Computed values

With MACE-MPA-0 (machine-learned potential), we obtain for Ta2O5 (tantalum pentoxide) in I4/mmm, no. 139 a formation energy from the elements of -2.91 eV per atom. In the lab, Ta2O5 (phase not stated) shows a formation enthalpy of -489 kcal/mol (298 K).
Calculations on MgZnSn2O6 in R3 with DFT (PBEsol) yield a calculated density of 6.172 g/cc, a mean NN distance of 2.035 angstrom, a length of lattice vector a of 5.290 angstrom, a unit-cell parameter c of 14.09 angstrom and an average distance from the Mg site to its 6 nearest neighbors of 2.122 angstrom.
Calculations on HgZnSSe in R3m, no. 160 ((0001) biaxial strain, ε_∥ = +3%, ε_⊥ = 0) with CHGNet 0.3.0 (machine-learned potential) yield an energy relative to the unstrained structure of 10.95 meV per atom and an avg. in-plane stress (+ = tension) of 2.253 GPa.
Calculations on TlScF4 in P4/mmm, no. 123 with DFT (r2SCAN) yield an electron effective mass of 0.64 m0.
Calculations on Rb2LiCrF6 in Fm-3m, no. 225 with PBE+U yield a formation energy from the elements of -3.13 eV per atom.
With DFT (r2SCAN), we obtain for TiCrC2 in R-3m, no. 166 ((11-20) biaxial strain, ε = -1.6%) a density of states N(E) averaged over approximately E_F ± 0.2 eV of 0.450 states/eV per atom and a mean Fermi speed of 3.135 10⁵ m/s.
Calculations on PtCu3Sn4 in P2/m, no. 10 ((010) biaxial strain, ε = +1%) with DFT (PBE) yield a theoretical band-gap energy of 0.00 eV.
Calculations on PdPt2 in P-3m1 with DFT-LDA yield a density of states N(E) averaged over approximately E_F ± 0.2 eV of 1.915 states/eV per atom and a mean Fermi speed of 3.358 10⁵ m/s.
Calculations on FeNbO4 in Cmmm (+1% biaxial strain in the (001) plane) with CHGNet 0.3.0 (machine-learned potential) (remark: not the ground state) yield an energy relative to the unstrained structure of 1.965 meV per atom and an avg. in-plane stress (+ = tension) of 2.694 GPa.
Calculations on ordered W0.75Mo0.25Se2 in Pmm2, no. 25 (uniaxial strain ε = +2.4% along [010]) with GFN1-xTB (tight binding) (remark: doubtful) yield a m_h* (harmonic average over directions) of 1.161 m0.
With MACE-MPA-0 (machine-learned potential), we obtain for ordered WGe0.25Si1.75 in Pm, no. 6 ((001) biaxial strain, ε = -1.6%) an atomic volume of 13.4 A^3/atom.
Calculations on LiCuSn2 in P-3m1, no. 164 with LAK yield a density of states N(E) averaged over approximately E_F ± 0.2 eV of 0.320 states/eV per atom and a mean Fermi speed of 9.751 10⁵ m/s.
Calculations on ordered W0.75Mo0.25O3 in P4/mmm, no. 123 ((110) biaxial strain, ε = -2%) with HSE06@PBE yield a theoretical band-gap energy of 1.82 eV.
With PET-OMat-S (machine-learned potential), we obtain for W2SiN in P4/mmm, no. 123 a C44 of 28.74 GPa and a ν (Hill average) of 0.393.
With DFT (PBEsol), we obtain for MnP-type iron arsenide in Pnma, no. 62 ((001) biaxial strain, ε = -3%) (remark: doubtful) a density of states N(E) averaged over approximately E_F ± 0.2 eV of 0.291 states/eV per atom and an energy relative to the unstrained structure of 24.22 meV per atom.
Calculations on Ba3Ti2SnO9 in Cmmm, no. 65 (uniaxial strain ε = +2.4% along [100]) with DFT (PBE) yield an electron effective mass of 2.34 m0.
With SevenNet-0 (machine-learned potential), we obtain for Sr2PdHgO4 in P4/mmm a wavenumber of the lowest-lying optical phonon at the Brillouin zone centre (negative if imaginary) of -94.50 cm⁻¹.
With PET-MAD-S 1.6+D3(BJ) (machine-learned potential), we obtain for InTe in P63/mmc a wavenumber of the lowest-lying optical phonon at the Brillouin zone centre (negative if imaginary) of 16.26 cm⁻¹.
With DFT (PBEsol), we obtain for YHfZr3AlN2 in P3m1 (at 5 GPa) a theoretical band-gap energy of 0.00 eV.
With PBE+U, we obtain for Er3Mn2V3O14 in R-3m, no. 166 a formation energy from the elements of -2.91 eV per atom.
Calculations on PdFe2 in P63/mmc, no. 194 with EAM (force field) yield an atomic volume of 13.1 A^3/atom.
Calculations on Zn3S2Te in P3m1, no. 156 ((0001) biaxial strain, ε = +1%) with DFT-LDA yield a length of lattice vector a of 3.958 angstrom, a unit-cell parameter c of 9.561 angstrom, a calculated density of 4.966 g/cc, a mean NN distance of 2.346 angstrom, a distance from tellurium to the closest atom in its first coordination shell of 2.521 angstrom and a maximum first-shell bond length around tellurium of 2.593 angstrom.
Calculations on TaW in Amm2, no. 38 with MACE-MPA-0 (machine-learned potential) yield a formation energy from the elements of -0.08 eV per atom.
With DFT-LDA, we obtain for ZrTiSn2S8 in P2/m, no. 10 a formation energy from the elements of -1.12 eV per atom.
With DFT (PBE), we obtain for PdNiSi2 in Pmn21 (+1% uniaxial strain along [001]) (remark: doubtful) a density of states N(E) averaged over approximately E_F ± 0.2 eV of 0.250 states/eV per atom.
Calculations on a sheet of WS2 (+3% biaxial strain in its plane) with DFT (PBE) yield an ionisation energy of 5.54 eV.
With DFT (PBEsol), we obtain for Zn4S3Se in P3m1 (+2% uniaxial strain along [11-20]) a length of lattice vector a of 3.830 angstrom, a unit-cell parameter c of 12.52 angstrom, a calculated density of 4.496 g/cc, a mean NN distance of 2.334 angstrom, a distance from zinc to the closest atom in its first coordination shell of 2.313 angstrom and a maximum first-shell bond length around zinc of 2.445 angstrom.
Calculations on CaMgAsBr in Pmm2 (at 2 GPa) with r2SCANh yield a theoretical E_g^dir of 0.268 eV.
Calculations on 2H-Si0.5Ge0.5 with HSE06@PBE yield a theoretical E_g^dir of 1.070 eV.
With DFT (PBE), we obtain for Y2ScInN4 in R-3m (+2% biaxial strain in the (10-10) plane) a length of lattice vector a of 3.377 angstrom, a unit-cell parameter c of 33.19 angstrom, a calculated density of 5.890 g/cc, a mean NN distance of 2.341 angstrom, a distance from nitrogen to the closest atom in its first coordination shell of 2.316 angstrom and a maximum first-shell bond length around nitrogen of 2.457 angstrom.
Calculations on YAgF4 in R-3m, no. 166 with SevenNet-0 (machine-learned potential) yield a formation energy from the elements of -3.02 eV per atom.
With DFT (PBEsol), we obtain for Pt3Pd5 in Cmm2, no. 35 ((001) biaxial strain, ε = +2%) a density of states N(E) averaged over approximately E_F ± 0.2 eV of 1.983 states/eV per atom, an energy relative to the unstrained structure of 11.63 meV per atom and an avg. in-plane stress (+ = tension) of 6.457 GPa.